Calculated properties

tetragonal RhPt2Al3 (110) surface (P4/mmm), 10.3 Å thick by DFT-HSE06 (remark: doubtful) -> work function 4.92 eV
tetragonal BaSc4Al5 (101) surface (P4/mmm), 13.6 Å thick by DFT-PBEsol -> work function 3.27 eV
cubic Al5S8 (001) surface (F-43m), 4.9 Å thick by r2SCAN+D3(BJ)-ATM -> work function 6.39 eV
trigonal V2CoNi2Si4 (11-20) surface (P3m1), 3.8 Å thick by BLYP -> work function 3.87 eV
La2YO3 (P-3m1), (11-20) surface, 10.5 Å film by DFT-r2SCAN -> work function 2.82 eV
tetragonal Hf2Zn (100) surface (I4/mmm), 6.4 Å thick by DFT-PBEsol -> work function 4.01 eV
hexagonal Hf6CuTe2 (10-10) surface (P-62m), 6.5 Å thick by vdW-DF3-opt1 -> work function 3.88 eV
cubic ZrAu2Ga (110) surface (Fm-3m), 4.6 Å thick by DFT-PBEsol -> work function 4.42 eV
tetragonal MgInAl (100) surface (P4/nmm), 10.8 Å thick by DFT-r2SCAN -> work function 3.92 eV
Mn3Ga2Al2, (100) film, around 8 Å in thickness, indices relative to the ordered structure's axes, outermost Al exchanged for In by vdW-DF-cx -> work function 4.54 eV
tetragonal V5Cr4Zn (110) surface (P4/mmm), 8.2 Å thick by DFT-r2SCAN -> work function 4.87 eV
tetragonal NbIr4Al5 (110) surface (P4/mmm), 4.2 Å thick by r2SCAN+SOC -> work function 4.81 eV
hexagonal Zn4Al3 (0001) surface (P63/m), 9.2 Å thick by DFT-r2SCAN -> work function 3.93 eV
tetragonal Ta5W (110) surface (P4/mmm), 9.2 Å thick by DFT-PBEsol -> work function 4.83 eV
triclinic Pd13Sn2 (100) surface (P-1), 9.0 Å thick by DFT (LDA) -> work function 5.03 eV
tetragonal YAu2Ga2 (100) surface (P4/nmm), 6.4 Å thick by MS1 -> work function 4.29 eV
orthorhombic Sc5Bi (010) surface (Cmmm), 7.0 Å thick by DFT-r2SCAN -> work function 3.66 eV
HfTaS2Te2, sheet by DFT-PBEsol -> work function 4.59 eV
rhombohedral Ba2SrAg (11-20) surface (R3m), 6.8 Å thick by DFT (LDA) -> work function 1.60 eV
hexagonal HfIrIn (10-10) surface (P-62m), 8.8 Å thick by DFT-PBEsol -> work function 4.33 eV
orthorhombic IrGe4 (001) surface (Ccce), 8.5 Å thick by DFT-r2SCAN -> work function 4.64 eV
hexagonal ScAuIn (10-10) surface (P63/mmc), 12.4 Å thick by SOGGA -> work function 3.11 eV
monoclinic MnAsS4 (C2/m), sheet, 2L by DFT-HSE06 -> work function 5.68 eV
tetragonal Ti5ZnSb2 (101) surface (I4/mcm), 11.4 Å thick by r2SCAN+SOC -> work function 3.76 eV
Hf3Si, (111) film, approximately 7 Å thick by DFT-HSE06 (remark: doubtful: this k-mesh is coarse for a metal) -> work function 4.08 eV
YbIn3, (111) film, approx. thickness 8 Å, Pb instead of the outermost In by MS-B86bl (remark: doubtful) -> work function 3.57 eV
MgZr5Zn4 (P4/mmm), (101) surface, 6.5 Å film by DFT-PBEsol -> work function 3.98 eV
orthorhombic Au2Ag6Sb (010) surface (Immm), 13.0 Å thick by r2SCAN+rVV10 -> work function 4.18 eV
tetragonal Ru2IrSi3 (110) surface (P4/mmm), 6.3 Å thick by HSEsol -> work function 5.07 eV
tetragonal Nb3W4Mo (110) surface (P4mm), 4.5 Å thick by HSEsol -> work function 4.60 eV
tetragonal Y5Ru4Ni (110) surface (P4/mmm), 9.5 Å thick by DFT-HSE06 -> work function 3.41 eV
MgZr2, (10-11) film, approximately 14 Å thick by DFT-HSE06 -> work function 3.80 eV